Cu2 In1 O4 Sc1 in P-3m1, +2% biaxial strain in the (0001) plane | r²SCAN | computed smallest direct gap 1.470 eV